Calculated properties

Formula, Method, Remark, Thermodynamic threshold energy at 0 K [eV]
the gas-phase dissociative ionization e⁻ + Zr(O)H → ZrH⁺ + O + 2 e⁻, PBE0-D3(BJ)//ωB97X-D3(BJ), not checked against measurements, 14.36
gas-phase ion-pair formation e⁻ + ZrEtCl → ZrEt⁺ (rearranged) + Cl⁻ + e⁻, ωB97M-V//ωB97X-D3(BJ), not checked against measurements; a ground state's spin is unsure, 7.46
the gas-phase dissociative electron attachment e⁻ + CFClBr2 → CFClBr + Br⁻, B2GP-PLYP-D3(BJ)//ωB97X-D3(BJ), not checked against measurements, -0.79
gas-phase reaction e + Pd(O₂CH)₂ → Pd(O₂CH) + O₂CH⁺ + 2e with rearrangement of the cation, PBE0-D3(BJ)//ωB97X-D3(BJ), not checked against measurements, 10.88
gas-phase EI fragmentation pathway SiCl₄ + e⁻ → SiCl₃ + Cl⁺ + 2e⁻, PBE0-D3(BJ)//ωB97X-D3(BJ), not checked against measurements, 17.52
gas-phase ion-pair formation e⁻ + CuCp(CO) → Cu(CO)⁺ + Cp⁻ + e⁻, ωB97M-V//ωB97X-D3(BJ), not checked against measurements, 8.47
gas-phase dissociative ionization e⁻ + ZrCpBr → ZrCp⁺ + Br + 2 e⁻, PBE0-D3(BJ)//ωB97X-D3(BJ), not checked against measurements, 10.34
dissociative ionization of gaseous Ge(OH)₄ to Ge(OH)₃⁺ + OH + 2e⁻ by electron impact, PBE0-D3(BJ)//ωB97X-D3(BJ), not checked against measurements, 12.00